{"compound": "(010) monoclinic As2Ga4InP3 surface", "space_group": "Cm, monoclinic", "system": "4.0 Å thick", "method": "HSE06@PBE", "valence band maximum below the vacuum level [eV]": 5.8}
{"compound": "monoclinic BiSbTe3", "space_group": "C2/m, monoclinic", "method": "r2SCAN meta-GGA", "E_f [eV/atom]": 0.0}
{"compound": "alpha-quartz SiO2", "space_group": "P3221", "system": "(0001) surface, 5.5 Å film", "lab value": "SiO2 (amorphous): ionisation energy = 9.4 eV", "method": "DFT-LDA", "valence band maximum below the vacuum level [eV]": 8.6}
{"compound": "cubic zirconium oxysulfide (ZrOS)", "space_group": "P213, cubic", "system": "(001) face, 11.4 Å thick", "method": "SevenNet-0+D3(BJ) (machine-learned potential)", "surface energy γ [J m⁻²]": 1.7}
{"compound": "(001) monoclinic ordered Hf0.5Zr0.5O2 surface", "space_group": "P21, monoclinic", "system": "5.3 Å thick", "method": "DFT (PBE)", "surface energy γ [J m⁻²]": 2.0}
{"compound": "trigonal ordered HgSe0.75Te0.25", "space_group": "P3m1, trigonal", "method": "WC", "calculated energy gap between occupied and unoccupied states [eV]": 0.000}
{"compound": "Mg4CdO5", "space_group": "Immm", "system": "(010) surface, 4.4 Å film", "method": "PBE+D3", "valence band maximum below the vacuum level [eV]": 4.9}
{"compound": "(11-20) rhombohedral ordered AlAs0.75Sb0.25 surface", "space_group": "R3m, rhombohedral", "system": "10.4 Å thick", "method": "HSE06 hybrid DFT", "calculated bandgap [eV]": 1.2}
{"compound": "C15 ZrMo2", "space_group": "Fd-3m", "method": "r2SCAN meta-GGA", "DOS within ~0.4 eV of EF [states/eV per atom]": 0.574}
{"compound": "(100) orthorhombic HfO4Sn surface", "space_group": "Cmmm, orthorhombic", "system": "6.8 Å thick", "method": "HSE06@PBE", "calculated bandgap [eV]": 3.4}
{"compound": "Pd3CuSn4", "space_group": "P-3m1", "method": "DFT (PBEsol)", "calculated bandgap [eV]": 0.0}
{"compound": "cubic gold(I) sulfide (Au2S)", "space_group": "Pn-3m, cubic", "system": "neutral sulfur self-interstitial (S_i), Au-rich case, periodic cell with 24 atoms", "method": "DFT (PBE)", "defect formation enthalpy ΔHf [eV]": 2.4}
{"compound": "Fe2CoNi", "space_group": "Pmma", "system": "(100) surface, 5.3 Å film", "method": "WC", "DOS within ~0.2 eV of EF [states/eV per atom]": 1.186, "spin polarization near the Fermi level [%]": -61.98, "maximum site-projected spin moment [μ_B]": 2.869}
{"compound": "tetragonal LaRuSi", "space_group": "P4/nmm, tetragonal", "method": "SCAN", "DOS within ~0.4 eV of EF [states/eV per atom]": 0.625}
{"compound": "Ag2LiCl2Br", "space_group": "P3m1", "method": "DFT (PBEsol)", "cell length a [Å]": 3.846, "cell parameter along the c axis [Å]": 9.402, "ρ_calc [g cm⁻³]": 5.148, "average nearest-neighbor distance ⟨dNN⟩ [Å]": 2.679, "shortest interatomic distance d_min [Å]": 2.590}
{"compound": "orthorhombic GeO8SiSn2", "space_group": "Cmm2, orthorhombic", "system": "bismuth dopant on a tin site (BiSn) (site 1 of 2), sublattice concentration 1/8", "method": "DFT (PBE)", "remark": "doubtful: the moment doesn't fit the electron count, so bands are partly filled on this k-mesh", "total magnetic moment per cell [μ_B]": 0.588, "maximum site-projected spin moment [μ_B]": 0.074}
{"compound": "rhombohedral BiSbSe2Te", "space_group": "R3m, rhombohedral", "system": "atomically thin sheet, number of layers: 1", "method": "PBE+D3(BJ)", "valence band maximum below the vacuum level [eV]": 5.6}
{"compound": "cubic Be4GaRe", "space_group": "F-43m, cubic", "system": "zinc dopant on a gallium site (ZnGa), sublattice concentration 1/4", "method": "DFT (PBE)", "DOS within ~0.4 eV of EF [states/eV per atom]": 0.471}
{"compound": "cubic Ga4Mn", "space_group": "Im-3m, cubic", "system": "neutral missing gallium atom (VGa), 30 atoms/cell", "method": "DFT (PBE)", "average displacement of first-nearest-neighbor atoms away from the defect site [Å]": 0.091, "greatest distance moved by any host atom [Å]": 0.211}
{"compound": "rhombohedral rubidium hexafluoroantimonate (RbSbF6)", "space_group": "R-3, rhombohedral", "method": "SevenNet-l3i5+D3(BJ) (machine-learned potential)", "V/N [A^3/atom]": 17}
{"compound": "germanium (Ge)", "system": "substitutional phosphorus atom (PGe), sublattice concentration 1/32", "method": "DFT (PBEsol)", "DOS within ~0.4 eV of EF [states/eV per atom]": 0.198}
{"compound": "rhombohedral Al7Te10", "space_group": "R32, rhombohedral", "system": "neutral missing aluminum atom (VAl) (site 1 of 3), Te-rich case, periodic cell with 34 atoms", "method": "DFT (PBEsol)", "defect formation enthalpy ΔHf [eV]": 1.0}
{"compound": "monoclinic Bi2Sb2Se3Te3", "space_group": "Cm, monoclinic", "method": "PBE+D3(BJ)", "calculated bandgap [eV]": 0.2}
{"compound": "PdNi", "space_group": "P-6m2", "system": "(11-20) surface, 6.6 Å film", "method": "DFT (PBEsol)", "DOS within ~0.2 eV of EF [states/eV per atom]": 1.622, "spin polarization near the Fermi level [%]": -72.73, "maximum site-projected spin moment [μ_B]": 0.848}
{"compound": "monoclinic Al2As2GaSb", "space_group": "Cm, monoclinic", "method": "PET-OMAD-S (machine-learned potential)", "G_Hill [GPa]": 34.34, "modulus of elasticity (Hill average) [GPa]": 86.35, "polycrystalline Poisson's ratio ν (Hill average)": 0.258, "empirically predicted hardness HV [GPa]": 5.185, "vL (polycrystal) [km/s]": 4.877, "transverse acoustic velocity vT in polycrystalline form [km/s]": 2.787}
{"compound": "monoclinic Ni3Sb2Sn2", "space_group": "C2/m, monoclinic", "method": "DFT (PBEsol)", "V/N [A^3/atom]": 18}
{"compound": "(010) orthorhombic In2N5Sc2Y surface", "space_group": "Immm, orthorhombic", "system": "7.0 Å thick", "method": "DFT (PBEsol)", "valence band maximum below the vacuum level [eV]": 4.0}
{"compound": "trigonal ordered Ge0.5Si0.5O2", "space_group": "P321, trigonal", "method": "DFT (PBE)", "V/N [A^3/atom]": 17}
{"compound": "tetragonal SrTiO3", "space_group": "I4/mcm", "system": "(100) surface, 8.2 Å film", "method": "rev-vdW-DF2", "remark": "doubtful: it includes the strain energy of another functional's geometry", "surface energy γ [J m⁻²]": 1.3}
{"compound": "(110) tetragonal AgCo2Cu surface", "space_group": "P4mm, tetragonal", "system": "7.6 Å thick", "method": "r2SCAN meta-GGA", "remark": "doubtful: it includes the strain energy of another functional's geometry", "surface energy γ [J m⁻²]": 1.6}
{"compound": "MgZnSe2", "space_group": "P3m1", "system": "Ga substituting for Mg, 5.56% Ga", "method": "r2SCAN meta-GGA", "cell length a [Å]": 4.106, "cell parameter along the c axis [Å]": 6.731, "average bond length at the dopant site (4 nearest neighbors) [Å]": 2.539, "per-atom volume change ΔV/V0 [%]": 0.213}
{"compound": "rhombohedral LiO6SbSn2", "space_group": "R3, rhombohedral", "method": "DFT (PBE)", "bulk modulus K [GPa]": 86}